1. scission of surface-bound CH2CCO into surface-bound CH2C and CO on Rh(111): rev-vdW-DF2 (remark: not checked against measurements) reaction energy relative to isolated adsorbed species, without coadsorbate interactions -1.23 eV
2. amorphous Al2O3 with 7.2 OH/nm², reaction MoOF4 → MoOF3* + F* at a full inhibitor layer of (dimethylamino)trimethylsilane (bound by SiMe3(NMe2) + H* → SiC3H9* + C2H7N; 2.7 per nm²), less one molecule per cell,, A = 1.11 nm² per cell: rev-vdW-DF2//r2SCAN+rVV10 (remark: not checked against measurements; one patch of a glass that a learned potential made; the slab has a lower form) ΔE, separated reactants → adsorbed products -0.73 eV
3. clean ruthenium (0001) surface, reaction Ru(chd)(CO)3 → Ru(chd)(CO)3* (between the inhibitors; Ru(chd)(CO)3 = tricarbonyl(1,3-cyclohexadiene)ruthenium) at a full inhibitor layer of 3-hexyne (bound by hexyne → C6H9* + ½ H2; 3.2 per nm²), less one molecule per cell,, A = 1.57 nm² per cell: r2SCAN+rVV10 (remark: not checked against measurements; other bonds change too; the inhibitors move aside, over an unknown barrier) ΔE, separated reactants → adsorbed products -2.70 eV
4. clean tungsten (110) surface, reaction acetone → C3H5O* + H* (by C-H scission), A = 1.13 nm² per cell: rev-vdW-DF2//r2SCAN+rVV10 (remark: not checked against measurements) energy change from isolated reactants to adsorbed products, surface annealed -2.45 eV
5. reaction Al(iPr-amd)(CH3)2* → Al(iPr-amd)(CH3)* + CH3* on Al-terminated θ-CuAl2(001), iPr-amd: N,N'-diisopropylacetamidinate: optB88-vdW//rev-vdW-DF2 (remark: this method puts whole depositions too far uphill) reaction energy relative to isolated adsorbed species, without coadsorbate interactions -0.25 eV
6. the reaction Sc(C2H4)I2* → ScI2* + C2H4* on Al/Sc-terminated Al3Sc(111): optB88-vdW//rev-vdW-DF2 (remark: this method puts whole depositions too far uphill) reaction energy relative to isolated adsorbed species, without coadsorbate interactions 0.12 eV
7. (2×1) Si(100) with H on every dimer atom, one each, etch step F2(g) → F (on a further Si and a further Si) + F (on its neighbour Si), with the surface's Si-Si parted (the first reaction of F2 near the Si-Si back bond of (*Si)2(*SiH)SiF), surface area of 1.18 nm² per cell: HSE06-D3(BJ)//r2SCAN+rVV10 (remark: not checked against measurements) reaction energy from the separated reactants to the product -5.39 eV
8. surface reaction Al(CH3)2(ads) + MoF6(ads) → Al(CH3)2F(ads) + MoF5(ads) on Mo(110): rev-vdW-DF2 (remark: this method puts whole depositions too far uphill; an adsorbed state has a lower form, perhaps behind a barrier; a pose with a barely broken bond is lower) reaction energy relative to isolated adsorbed species, without coadsorbate interactions -2.28 eV
9. surface reaction Ti(NH)I2(ads) + H(ads) → Ti(NH)I(ads) + HI(ads) on N/Ti-terminated TiN(100): optB88-vdW//rev-vdW-DF2 (remark: this method puts whole depositions too far uphill) reaction energy relative to isolated adsorbed species, without coadsorbate interactions 2.15 eV
10. bond-breaking step that turns adsorbed SiH3N(CH3)2 into adsorbed SiH2N(CH3)2 plus hydrogen adatom on Co/Si-terminated CoSi(100): rev-vdW-DF2 (remark: not checked against measurements) reaction energy relative to isolated adsorbed species, without coadsorbate interactions -0.26 eV
11. Si0.5Ge0.5(100)-2×1 capped with one F per dimer atom, etch step (*Ge)2(*SiF)GeF + H(g) → (*Ge)2GeHF + *SiF• (H• breaking the Ge-Si dimer bond, from the Ge side), surface area of 1.22 nm² per cell: r2SCAN+rVV10 (remark: not checked against measurements; one random arrangement of the alloy) reaction energy from the separated reactants to the product -1.32 eV, lowest reaction energy found among the sites, separated reactants to product -1.46 eV
12. bond-breaking step that turns adsorbed Ir(C2H5)F5 into adsorbed Ir(C2H4)F5 plus hydrogen adatom on Al/Ir-terminated IrAl(110): RPBE//rev-vdW-DF2 (remark: this method puts whole depositions too far uphill) reaction energy relative to isolated adsorbed species, without coadsorbate interactions -0.28 eV
13. a-Si3N4 with an areal density of 4.3 per nm² for NH2 and 4.3 per nm² for NH, reaction MoOF4 → MoOF3* + F* at a full inhibitor layer of acetylacetone (enol) (bound by Hacac + NH2* → C5H7O2* + NH3; 3.4 per nm²), less one molecule per cell,, A = 1.16 nm² per cell: rev-vdW-DF2//r2SCAN+rVV10 (remark: not checked against measurements; its edge-sharing tetrahedra may be unusually reactive; one patch of a glass that a learned potential made; other bonds change too; the slab has a lower form) ΔE, separated reactants → adsorbed products -1.10 eV
14. SiCl3F* dissociation into SiCl3* and F* on the Si-terminated C49-TiSi2(021) surface (a < c < b): optB88-vdW//rev-vdW-DF2 (remark: not checked against measurements) reaction energy relative to isolated adsorbed species, without coadsorbate interactions -0.54 eV
15. hydroxylated monoclinic ZrO2(-111) facet bearing 4.5 bridging OH groups per square nanometer, reaction [C6H5N]H* + Hf(NMe2)4 → [C6H5N]Hf(NMe2)3* + HNMe2 (Hf(NMe2)4 = tetrakis(dimethylamido)hafnium) at a full inhibitor layer of aniline (bound by aniline + OH* → C6H6N* + H2O; 2.3 per nm²), less one molecule per cell,, A = 1.33 nm² per cell: HSE06-D3(BJ)//r2SCAN+rVV10 (remark: not checked against measurements) ΔE, separated reactants → adsorbed products -2.50 eV, reaction energy including product desorption, relative to the separated reactants -2.98 eV
16. amorphous HfO2 with 6.7 OH/nm², reaction EtSH → SEt* + H* (by S-H scission; EtSH = ethanethiol), A = 1.19 nm² per cell: rev-vdW-DF2//r2SCAN+rVV10 (remark: not checked against measurements; one patch of a glass that a learned potential made; other bonds change too) energy change from isolated reactants to adsorbed products, surface annealed -0.67 eV
17. α-cristobalite SiO2(101) with 4.9 × 10¹⁴ F atoms per cm², etch step (*O)2SiF2 + H(g) → (*O)SiHF2 + *O• (H• breaking the Si-O back bond, from the Si side; once the site has reacted with 1 HF), surface area of 1.63 nm² per cell: RPBE//r2SCAN+rVV10 (remark: not checked against measurements; other bonds change too) reaction energy from the separated reactants to the product 1.41 eV
18. otherwise H-covered (0001) surface of 4H-SiC, reaction SiHCl(g) → SiHCl* (addition to dangling bonds; the Si atom bridges the two sites) at two neighbouring top atoms (bare Si and bare Si), A = 0.98 nm² per surface cell: r2SCAN+rVV10 (remark: not checked against measurements; its electronic state is in doubt) reaction energy relative to the separated reactants -3.82 eV
19. surface reaction Si2H6(ads) + Cl(ads) → SiH3SiH2(ads) + HCl(ads) on Ni/Si-terminated NiSi(111): optB88-vdW//rev-vdW-DF2 (remark: not checked against measurements) reaction energy relative to isolated adsorbed species, without coadsorbate interactions 0.48 eV
20. *SiHF2 → *SiF2 + *H over Ir(211): optB88-vdW//rev-vdW-DF2 (remark: not checked against measurements) reaction energy relative to isolated adsorbed species, without coadsorbate interactions -1.23 eV
21. the reaction CH2C(CH)CH2* → CH2C(C)CH2* + H* on N-terminated ε-TaN(10-11): optB88-vdW//rev-vdW-DF2 (remark: not checked against measurements) reaction energy relative to isolated adsorbed species, without coadsorbate interactions -0.28 eV
22. Ti(CH3CH(CH2)CH3)Br3(ad) → TiBr3(ad) + CH3CH(CH2)CH3(ad) on Al3Ti(110) (Al-terminated): r2SCAN+rVV10//rev-vdW-DF2 (remark: this method puts whole depositions too far uphill; may include the slab's own magnetism; the program warned about an electronic state) reaction energy relative to isolated adsorbed species, without coadsorbate interactions 0.08 eV
23. the reaction SiClF3* → SiClF2* + F* on Si-terminated tetragonal WSi2(112): RPBE//rev-vdW-DF2 (remark: not checked against measurements) reaction energy relative to isolated adsorbed species, without coadsorbate interactions -1.05 eV
24. amorphous TiO2 with 4.1 OH per nm², reaction [C6H6N]* + MoCl5 → Cl* + [C6H6N]MoCl4 at a full inhibitor layer of aniline (bound by aniline + OH* → C6H6N* + H2O; 2.7 per nm²), less one molecule per cell,, 1.46 nm² cell: optB88-vdW//r2SCAN+rVV10 (remark: not checked against measurements; in the adsorbed product the ligand only bridges to the surface; one patch of a glass that a learned potential made) ΔE, separated reactants → adsorbed products -1.81 eV
25. elementary step CH3CH2CHC* + * → CH3CHCHC* + H* on CoSi2(111) with Si termination: r2SCAN+rVV10//rev-vdW-DF2 (remark: not checked against measurements) reaction energy relative to isolated adsorbed species, without coadsorbate interactions -0.11 eV
26. ring-opening step cyclo[CH2CHCHCHCHCH]* → CH2CHCHCHCHCH* on the Cu(111) surface: r2SCAN+rVV10//rev-vdW-DF2 (remark: not checked against measurements) reaction energy relative to isolated adsorbed species, without coadsorbate interactions 0.64 eV
27. elementary step SiH2I2* + * → SiHI2* + H* on NiSi2(111) with Si termination: r2SCAN+rVV10//rev-vdW-DF2 (remark: not checked against measurements) reaction energy relative to isolated adsorbed species, without coadsorbate interactions -1.07 eV
28. the reaction Al(iPr-amd)* → Al* + iPr-amd* on Al/Ni-terminated NiAl(110), iPr-amd: N,N'-diisopropylacetamidinate: RPBE//rev-vdW-DF2 (remark: this method puts whole depositions too far uphill) reaction energy relative to isolated adsorbed species, without coadsorbate interactions 2.06 eV
29. *CH3NC(CH3)NCH2 → *CH3NC(CH3)NCH + *H over Ni(111): optB88-vdW//rev-vdW-DF2 (remark: not checked against measurements) reaction energy relative to isolated adsorbed species, without coadsorbate interactions 0.01 eV
30. reaction C2H2* → 2 CH* on Ni-terminated δ-Ni2Si(100) (axes b < a < c): RPBE//rev-vdW-DF2 (remark: not checked against measurements) reaction energy relative to isolated adsorbed species, without coadsorbate interactions 0.87 eV
31. a-Si2N2O with coverages of 1.7 nm⁻² for NH2, 3.4 nm⁻² for OH and 3.4 nm⁻² for NH, etch step (*NH)2(*O)Si(OH) + HF(g) → (*NH)2(*O)SiF + H2O(g) (HF replacing OH), Si site, starting coordination 2 O (1.62, 1.66 Å) + 2 N (1.70, 1.73 Å), rupture of the 1.62 Å bond, lateral cell area 1.18 nm²: r2SCAN+rVV10 (remark: not checked against measurements; its edge-sharing tetrahedra may be unusually reactive; one patch of a glass that a learned potential made; one site of one small amorphous model; the surface is metastable, as it has a lower form) energy of reaction for infinitely separated reactants and products -0.28 eV, final-state energy relative to the separated reactants (products still adsorbed) -0.73 eV, desorption energy E_des of the volatile product 0.45 eV
32. formation of Mo(NH3)* and OH* from Mo(NH3)(OH)* on the Mo/N-terminated (001) facet of β-phase Mo2N: r2SCAN+rVV10//rev-vdW-DF2 (remark: this method puts whole depositions too far uphill) reaction energy relative to isolated adsorbed species, without coadsorbate interactions 0.53 eV